[HSE06 + spin-orbit coupling] tellurium trioxide (TeO3) (C2/m, no. 12), conduction-band electrons: Seebeck coefficient α for a doping density of 1e+18/cm³ at 600 K = -485 μV K⁻¹, Seebeck coefficient α for a doping density of 1e+19/cm³ at 600 K = -290 μV K⁻¹, Seebeck coefficient α for a doping density of 1e+20/cm³ at 600 K = -119 μV K⁻¹